DFT (PBEsol) predicts that the (100) surface of WFeCo2P2 (Pmn21) (3.6 Å film) has a calculated band-gap energy of 0.00 eV.